Simulation summary

When In3Al2GaZn3O12 [Cm] is calculated with PBE, the excess enthalpy over a mechanical mixture of R3m InGaZnO₄ and R3m InAlZnO₄ is -1.996 meV atom⁻¹.